First-principles data

Task: estimate the rev-vdW-DF2 result for iPr-amd adsorbed on Al-terminated θ-CuAl2(001) (iPr-amd: N,N'-diisopropylacetamidinate).
Answer: shortest N-Al distance (adsorbate N, surface Al) 1.96 Å, length of the longest C-C bond within the adsorbed species 1.53 Å and maximum C-N bond length within the adsorbate 1.49 Å

Q: What does DFT-r2SCAN give for (111) cleavage with Mg replacing Al atoms at the fracture plane in Al (Fm-3m, cubic) (3.63 Mg per nm² or 1 per 4 primitive cells of the plane, neutral cell, cut between atomic planes 2.30 Å apart, with Mg on the relaxed surface after cleaving)?
A: The Bader charge on Mg is 1.44 e, the shortest Mg-Al interatomic distance is 2.839 Å and the z(Mg) − z(topmost host atom) is 0.33 Å.

Task: estimate the DFT-r2SCAN result for Ru_{i} diffusion in TaSi2 (P6_222, hexagonal) (remark: not checked against measurements).
Answer: activation energy for migration in the [100] direction 2.10 eV, 3D migration barrier 2.13 eV and solution energy at the highest saddle point, relative to bulk Ru 4.86 eV

Task: estimate the RPBE on rescaled r²SCAN geometries result for the V_Al–I complex in Al3Sc (Pm-3m, cubic) (remark: not checked against measurements; the small cell strains the interstitial, raising its energy).
Answer: log10 of the vacancy concentration per host atom required to trap 50% of the I at 100 °C -49.3, log10 of the vacancy concentration per host atom required to trap 50% of the I at 400 °C -27.3 and log10 of the vacancy concentration per host atom required to trap 50% of the I at 800 °C -17.1

Q: What does RPBE//r²SCAN+rVV10 give for the removal of one surface atom as SiF4(g) on H-terminated Si(100)-(2×1), one H per dimer atom, after substituting F for 6.8 H per nm² (1.18 nm² cell) (remark: not checked against measurements; an upper bound)?
A: The E_rem, lowest value among the sites found, any ligands sourced from the surface is 3.32 eV.

Q: What does rev-vdW-DF2//r²SCAN+rVV10 give for the reaction OH(surface) + HCl(g) → Cl(surface) + H2O(g) on hydroxylated monoclinic HfO2(-111), with 2.3 terminal OH and 2.3 bridging OH per nm², after replacing 4.6 OH per nm² by Cl (1.31 nm² cell) (remark: not checked against measurements)?
A: The ΔE_r averaged over coverage from 0 to this value is -0.24 eV and the mean energy of reaction for raising the coverage from 3.1 per nm² to this value is -0.02 eV.

Task: estimate the r²SCAN-D4//ωB97X-D3(BJ) result for the gas-phase dissociation SiEt(NMe2)3 → Si(NMe2)3 + C2H5 (remark: not checked against measurements).
Answer: ΔE_diss(0 K) 3.34 eV

Q: What does PBE0-D3(BJ)//ωB97X-D3(BJ) give for the gas-phase dissociation RhOF2 → RhF2 + O (remark: not checked against measurements)?
A: The ΔE_diss(0 K) is 3.02 eV.

Q: What does ωB97M-V//ωB97X-D3(BJ) give for gaseous Rh(MeCp)(C4H6) (name: (butadiene)(methylcyclopentadienyl)rhodium)?
A: The ΔE_relax (cation, neutral geometry → cation geometry) is -0.53 eV.

Task: estimate the optB88-vdW//rev-vdW-DF2 result for atomic H adsorbed on Ru(0001) precovered with 1.3 dmbd per nm² (1.59 nm² cell, dmbd: 2,3-dimethylbutadiene) (remark: the same calculation in rev-vdW-DF2 missed its lab check on clean surfaces).
Answer: formation energy with H2(g) as the reference state -0.46 eV

Task: estimate the LAK on r²SCAN geometries result for an O atom (bonded to 2 Ga and 1 Zn; to 3 Ga and 1 Zn without the defect; 2.66 Å from the defect) at an O vacancy holding two H (charge 0; as two H on metals; the missing O was bonded to 1 In, 2 Ga and 1 Zn; nearest metals Ga at 1.8 Å, Ga at 2.1 Å, In at 2.1 Å, Zn at 2.6 Å and Zn at 3.6 Å) in In-Ga-Zn oxide (amorphous, 1:2:1 metal atomic ratio) (remark: such values missed their lab check; a learned potential made the glass).
Answer: electric quadrupole coupling constant C_Q of the O-17 nucleus -4.49 MHz

Q: What does DFT-PBEsol give for C_N in a stack of (010)-oriented m-ZrO2 between (001)-oriented TiN electrodes with an O excess of 5.5 nm⁻² (in the electrode's outer plane at interface 1, at a site bonded to 5 Ti, 9.2×10¹³ per cm²) (remark: one site in one model)?
A: The Bader charge of the C atom is -1.60 e.

Task: estimate the rev-vdW-DF2 result for In substituting for one Al atom in the outermost atomic layer of Al-terminated RuAl(100).
Answer: height h of In above the top atoms of the bare surface 0.48 Å, In off-centering distance 0.48 Å, nearest-neighbor In–Ru distance 2.74 Å, nearest-neighbor In–Al distance 3.04 Å, Bader charge on In 0.17 e and maximum atomic displacement d_max in the host 0.02 Å

Task: estimate the binary-encounter-Bethe (BEB) theory on Hartree-Fock orbitals with an ωB97M-V threshold result for gaseous Ni(vtms)(CO)2 (name: dicarbonyl(vinyltrimethylsilane)nickel) (remark: not checked against measurements; its ionization threshold is unsure; Hartree-Fock's electronic state may differ from DFT's).
Answer: maximum total electron ionization cross section σ_max 23.6 Å² and electron energy at the peak of the ionisation cross section 87 eV

Task: estimate the r²SCAN+rVV10 result for (1,3-cyclohexadiene)(methylcyclopentadienyl)iridium adsorbed on α-cristobalite SiO2(101) with 4.9 single silanols per nm² (coverage 0.61 per nm², intact).
Answer: shortest adsorbate-surface Ir(ads)···H(surf) contact (non-bonded) 2.52 Å and largest Ir-C bond length change upon adsorption 0.011 Å

Q: What does DFT-HSE06 give for a Mn_{Ti} center in anatase (TiO2) (in its lowest form at each charge) (remark: the supercell may bias an open shell's anisotropy; not checked against measurements)?
A: The strain derivative of the defect formation energy, dE_f/dε, for biaxial tension in the (001) plane, q = -1, E_F at the VBM is -137 meV/% and the dE^f/dε under [100] uniaxial tension, charge state -1, E_F = E_V is -54 meV/%.

Task: estimate the r²SCAN+SOC + Boltzmann transport with a constant mean free path result for LuPtSi (Pnma, orthorhombic) (r2SCAN structure, axes b < a < c) (remark: not checked against measurements).
Answer: transverse orbital magnetoresistance ratio averaged over three axes for field times mean free path of 100 T nm 2.9 %, transverse orbital magnetoresistance ratio averaged over three axes for field times mean free path of 1000 T nm 76 %, orbital contribution to the longitudinal magnetoresistance at Bλ = 100 T nm, averaged over x, y and z 1.0 % and orbital contribution to the longitudinal magnetoresistance at Bλ = 1000 T nm, averaged over x, y and z 18 %

Task: estimate the r²SCAN-D4/SMD//B3LYP-D4 result for the aqueous cleavage of the Si-O bond of SiH-O at a corner of the cage Si4O6, whose other corners bear H (a cluster model of hydrogen silsesquioxane) by HF (3 further explicit waters, etchant at 1 mol/L, associative path) (remark: this method missed its lab check; the change with temperature is unreliable).
Answer: per-bond log10 TST rate (rate in s⁻¹) for 1 M etchant at T = 80 °C 6.2

Q: What does RPBE//rev-vdW-DF2 give for splitting of Co(CH2CHCH2)(CO)* into Co(CH2CHCH2)* + CO* on the mixed cobalt/silicon-terminated CoSi(100) surface (remark: this method puts whole depositions too far uphill)?
A: The reaction energy relative to isolated adsorbed species, without coadsorbate interactions is -0.27 eV.

Task: estimate the transition-state theory with Eckart tunneling on PW6B95-D3(BJ)//ωB97X-D3(BJ) result for the gas-phase reaction Hf(CH3O)3Cp + cyclo[NHSiH2NHSiH2] → Hf(cyclo[NSiH2NHSiH2])(CH3O)2Cp + CH3OH (second reactant: a molecular model of a silazane ring of two Si; surface modeled: silicon nitride) (remark: not checked against measurements; a structure keeps a stray imaginary mode).
Answer: decadic logarithm of the reaction rate constant in cm³ per molecule per second at 100 °C in the high-pressure limit -22.2, decadic logarithm of the reaction rate constant in cm³ per molecule per second at 200 °C in the high-pressure limit -21.0, decadic logarithm of the reaction rate constant in cm³ per molecule per second at 300 °C in the high-pressure limit -20.1 and decadic logarithm of the reaction rate constant in cm³ per molecule per second at 400 °C in the high-pressure limit -19.5

Q: What does r²SCAN+rVV10 give for a CoAl(001)/PbTiO3(001)/CoAl(001) capacitor (P4mm film, Co-terminated electrodes) under short-circuit boundary conditions (17 cation planes thick, ending in PbO, CsCl-type CoAl strained to fit the film, abrupt single-domain model) (remark: this method missed its lab check; sensitive to spin; carriers spilled into the film in r2SCAN+rVV10, so barriers and fields reflect a pinned band edge, not the interface; includes any change in the interface's bonding)?
A: The electron barrier change ΔΦ_n upon polarization switching (away from the electrode minus toward it) is 0.79 eV, the electron barrier change ΔΦ_n upon switching, scaled to the thick-film limit (polarization away from the electrode minus toward it) is 0.89 eV and the effective charge-screening length l_eff is 0.043 Å.

Task: estimate the r²SCAN on r²SCAN+rVV10 geometries result for an N atom (in C6H18N3Sn; bonded to 2 C and Sn, and to Si of the surface; one of 2 alike) of reacted Sn(NMe2)4 (split into C6H18N3Sn (on Co and Si) and C2H6N (on Si)) on adsorbate-free CoSi2(111) cut to expose an intact Si-Co-Si sandwich layer (coverage 0.91 per nm²) (remark: other products may be lower).
Answer: Bader charge on N in the ground state -1.44 e, atoms-in-molecules (AIM) charge on N with the core vacancy present and its charge counted -1.30 e, ΔN_Bader of the adsorbate (core-hole state minus ground state, overestimates charge transfer) 0.60 and peak-to-peak variation of the initial-state nitrogen 1s shift among like atoms 0.20 eV

Q: What does PW6B95-D3(BJ)//ωB97X-D3(BJ) give for the reactant complex of the gas-phase oxidative addition Ir(EtCp) + NH3 → IrH(EtCp)(NH2) (triplet) (remark: not checked against measurements; strong spin-orbit coupling is left out)?
A: The 298 K enthalpy referenced to the isolated reactants is -149.1 kJ/mol.

Q: What does RPBE//r²SCAN+rVV10 give for the reaction Ir(hfac)* + Hhfac(g) → Ir(hfac)2* + 0.5 H2(g) at the added Ir atom (originally bonded to 3 Ir) on Ir(111) (one adatom) (1.59 nm² cell) (remark: not checked against measurements)?
A: The ligand uptake energy (negative = exothermic) is 1.85 eV.